Pb₃SiGe₂Sn₂ (Fmm2)
functional: PET-OMAD-S (machine-learned potential)
bulk modulus: 42 GPa

TaWS₃Se (C2/m), 2D sheet, 1-layer
functional: PBE+D3(BJ)
mean density of states in a window of roughly ±0.2 eV centred on EF: 0.492 states/eV per atom